First-principles data

Calculations on an O atom (bonded to 2 Ga and 1 Zn; 2.94 Å from the defect) at an O vacancy holding two H (charge 0; as two H on metals; the missing O was bonded to 1 In, 1 Ga and 1 Zn; nearest metals Ga at 2.0 Å, Zn at 2.2 Å, In at 2.2 Å, Ga at 3.0 Å and Zn at 3.7 Å) in underdense amorphous InGaZnO4 of density 4.75 g/cm³ with r²SCAN (remark: such values missed their lab check; a learned potential made the glass) yield a ¹⁷O quadrupole coupling constant (C_Q) of 5.11 MHz and a η (EFG) of 0.31.